When Cd2 Sn1 Te5 Zn2 in Cm, No. 8 (Cm order with 53% unlike pairs) is calculated with DSH, the calculated band gap is 1.32 eV.

We ran PBEsol on Ir1 U1 in P2_1/c, No. 14 (+3% uniaxial strain along [010]) and found that its longest distance from U to its first shell of neighbours is 3.041 Å and its mean transverse strain is -0.957 %.

We ran HSE06 on Fe6 Ga1 Tl1 in P4/mmm, No. 123 (+0.75% biaxial strain in the (001) plane) and found that its calculated band gap is 0.00 eV.

We ran r2SCAN on Mg3BN3 in P4/mmm and found that its electron effective mass is 0.30 m_e.

When Ca1 F6 W1 in Fm-3m, No. 225 is calculated with PBEsol (remark: doubtful: two programs disagree under PBEsol), the volume is 18.6 Å³/atom.

When Cs8AgAuBr6 in Immm is calculated with HSE06, the lattice constant a is 10.49 Å, the lattice constant b is 10.49 Å, the lattice constant c is 14.84 Å, the density is 3.757 g/cm³ and the mean distance to the nearest neighbour is 3.681 Å.

We ran r2SCAN-L on Mo2 Nb2 Ti3 in C2/m, No. 12 and found that its density of states within about 0.2 eV of the Fermi level is 1.228 states/eV per atom.

When δ-Ni2Al3 in P-3m1 is calculated with PBEsol, the formation energy is -0.63 eV/atom. Experiment gives Ni2Al3 (P-3m1) a formation enthalpy of -282.6 kJ/mol (δ).

We ran r2SCAN on Cd1 Mg1 O7 Zn5 in R3m, No. 160 (at 2.5 GPa) and found that its volume is 12.2 Å³/atom.

When Cu1 Ir1 Nb1 Ru1 in Pmmm, No. 47 (-1.2% biaxial strain in the (001) plane) is calculated with vdW-DF, the volume is 14.8 Å³/atom.

When hcp Lu (-1.5% uniaxial strain along [11-20]) is calculated with vdW-DF2, the lowest optical phonon at the zone centre (negative if imaginary) is 65.34 cm⁻¹.

We ran PBEsol on orthorhombic LaTiO3 in Pnma (+1.6% uniaxial strain along [001]) and found that its density of states within about 0.4 eV of the Fermi level is 0.465 states/eV per atom, its energy relative to the unstrained cell is 1.508 meV/atom and its uniaxial stress, positive in tension is 2.628 GPa.